Computed values

HISS gives a sheet of CaSn2S5 (Pmmn) (3 layers) an effective mass of electrons of 0.28 m₀.
HSE06 gives Sr2CdO3 (Immm) an effective mass of electrons of 0.34 m₀.